We ran r2SCAN+rVV10 on Fm-3m Al(100) on R-3 In6WO12(11-20), fit 2 and found that its shortest interatomic distance across the interface is 1.75 Å and its potential step due to the interface dipole is 1.10 eV.